Simulation summary

Crystal; Case; Functional; Remark; Result
dissociation of adsorbed Ru(CF3C(O)CC(CF3)O) into Ru* and CF3C(O)CC(CF3)O* on Ru(0001); -; optB88-vdW//rev-vdW-DF2; this method puts whole depositions too far uphill; ΔrE for separately adsorbed species 0.11 eV
Mo (110), bare; "reaction AlEt3 → C6H14Al* + H* (by C-H scission; AlEt3 = triethylaluminium), surface cell area 1.12 nm²"; r2SCAN+rVV10; not checked against measurements; annealed-surface reaction energy, separated reactants to adsorbed products -3.57 eV